DFT results

[DFT-PBEsol] LiIr2AgO6 (lithium iridium silver oxide) (R3, rhombohedral), +1% uniaxial strain parallel to [11-20]: average transverse strain = -0.432 %
[DFT-HSE06] Sr2AlNbO6 (strontium aluminum niobium oxide) (P4/mmm, tetragonal), +1% uniaxial strain parallel to [001]: average transverse strain = -0.225 %
[DFT-HSE06] MgMoN2 (magnesium molybdenum nitride) (P63/mmc, hexagonal), +1% uniaxial strain parallel to [11-20]: average transverse strain = -0.193 %
[DFT-PBEsol] Pd6NiAg (P4/mmm), -0.5% uniaxial strain along [001]: average transverse strain = 0.211 %